{"formula": "the first transition state in the aqueous cleavage of the Al-N bond of Al(OH)2(H2O)-NHAl(OH)2(H2O) (a cluster model of AlN) by NH2OH (by its O)", "case": "3 further explicit waters, etchant at 1 mol/L, a path on which the metal first binds the new group; at this point: Al-O forms", "xc": "B3LYP-D4/C-PCM", "Al(central)–N(leaving) bond length [Å]": 1.925, "modulus of the imaginary frequency ωi [cm⁻¹]": 105, "forming Al–O bond distance [Å]": 2.631, "∠(incoming group···central atom–leaving group) [deg]": 80}
{"formula": "reactant complex of the gas-phase ligand exchange Mo(N(CH3)2)4 + Al(CH3)3 → Mo(N(CH3)2)3(CH3) + Al(N(CH3)2)(CH3)2", "case": "singlet state", "xc": "ωB97X-V", "remark": "spin-contaminated", "r(Al–N) for the bond made in the reaction [Å]": 1.99, "Mayer bond order for the aluminum–nitrogen bond established in the course of the reaction": 0.47}
{"formula": "2nd TS of Al-N scission in AlN wet etching (etchant HCl, water solvent, cluster model Al(OH)F(H₂O)-NHAl(OH)₂(H₂O))", "case": "3 further explicit waters, etchant at 1 mol/L, its parts already together, a path on which the metal first binds the new group; at this point: Al-N breaks and H transfer", "xc": "B3LYP-D4/C-PCM", "Al(central)–N(leaving) bond length [Å]": 3.442, "modulus of the imaginary frequency ωi [cm⁻¹]": 67}
{"formula": "first saddle point on the reaction path for Al–N bond rupture by HCl in water-solvated AlCl₂(H₂O)-NH₂ (cluster model for AlN)", "case": "3 further explicit waters, etchant at 1 mol/L, its parts already together, a path on which the metal first binds the new group; at this point: Al-Cl forms", "xc": "B3LYP-D4/C-PCM", "Al(central)–N(leaving) bond length [Å]": 1.989, "modulus of the imaginary frequency ωi [cm⁻¹]": 72, "forming Al–Cl bond distance [Å]": 3.013, "∠(incoming group···central atom–leaving group) [deg]": 79}
{"formula": "first saddle point on the reaction path for Al–N bond rupture by HBr in water-solvated Al(OH)₂(H₂O)-NHAl(OH)₂(H₂O) (cluster model for AlN)", "case": "3 further explicit waters, etchant at 1 mol/L, its parts already together, a path on which the metal first binds the new group; at this point: Al-Br forms", "xc": "B3LYP-D4/C-PCM", "Al(central)–N(leaving) bond length [Å]": 1.953, "modulus of the imaginary frequency ωi [cm⁻¹]": 103, "forming Al–Br bond distance [Å]": 2.996, "∠(incoming group···central atom–leaving group) [deg]": 166}
{"formula": "product complex of the gas-phase ligand exchange Co(Me-amd)2 + AlH3 → CoH(Me-amd) + AlH2(Me-amd)", "case": "quartet; Me-amd: N,N'-dimethylacetamidinate", "xc": "ωB97X-D3(BJ)", "r(Al–N) for the bond made in the reaction [Å]": 1.89, "Mayer bond order for the aluminum–nitrogen bond established in the course of the reaction": 0.81}